DFT results

According to ωB97X-D3(BJ), gaseous WF3(OH)⁻ (doublet, anion of: trifluoro(hydroxo)tungsten) has a shortest W-F distance (center to ligand) of 1.886 Å, a longest W-F distance (center to ligand) of 1.964 Å, a W-O distance of 1.906 Å, a smallest F-W-F angle of 90 degrees, a largest F-W-F angle of 179 degrees and a smallest F-W-O angle of 86 degrees.

At the ωB97X-D3(BJ) level, gaseous WF5(NEtMe)⁻ (doublet, anion of: (ethylmethylamido)pentafluorotungsten) shows a shortest W-F distance (center to ligand) of 1.918 Å, a longest W-F distance (center to ligand) of 1.961 Å, a W-N distance of 1.955 Å, a smallest F-W-F angle of 88 degrees, a largest F-W-F angle of 178 degrees and a smallest F-W-N angle of 91 degrees.

According to ωB97X-D3(BJ), gaseous WF5(OH)⁻ (doublet, anion of: pentafluoro(hydroxo)tungsten) has a shortest W-F distance (center to ligand) of 1.876 Å, a longest W-F distance (center to ligand) of 1.939 Å, a W-O distance of 1.937 Å, a smallest F-W-F angle of 87 degrees, a largest F-W-F angle of 178 degrees and a smallest F-W-O angle of 87 degrees.

According to ωB97X-D3(BJ), gaseous WF5⁺ (singlet, cation of: tungsten pentafluoride) has a shortest W-F distance (center to ligand) of 1.779 Å, a longest W-F distance (center to ligand) of 1.805 Å, a smallest F-W-F angle of 90 degrees and a largest F-W-F angle of 180 degrees.

According to PBE0-D3(BJ), gaseous WF5(NHMe) has a shortest W-F distance (centre to ligand) of 1.839 Å, a longest W-F distance (centre to ligand) of 1.867 Å, a W-N distance (centre to ligand) of 1.924 Å, an intrinsic atomic orbital charge on the central W of 2.33 e and a Bader charge on the central W of 3.39 e.

According to PBE0-D3(BJ), gaseous [WF5]2 (remark: a ground state's spin is unsure) has a shortest W-F distance (centre to ligand) of 1.819 Å, a longest W-F distance (centre to ligand) of 2.088 Å, an intrinsic atomic orbital charge on the central W of 2.21 e, a Bader charge on the central W of 3.12 e and a distance between the two central atoms of 3.337 Å.